With r2SCAN+rVV10, we obtain for (cyclopentadienyl)trimethoxohafnium adsorbed on β-Si3N4(0001) slab carrying 6.0 OH and 6.0 NH surface groups per nm² (1.50 nm² cell) (remark: not checked against measurements; the slab has a lower form) a molecular ΔE_ads (negative for binding) of -1.26 eV.
Calculations on (dimethylamino)trimethylsilane adsorbed on Si0.5Ge0.5(100), with OH on each dimer's Si and H on its Ge, on alternate sides of the row (1.22 nm² cell) with rev-vdW-DF2//r2SCAN+rVV10 (remark: not checked against measurements; one random arrangement of the alloy) yield a molecular ΔE_ads (negative for binding) of -0.83 eV.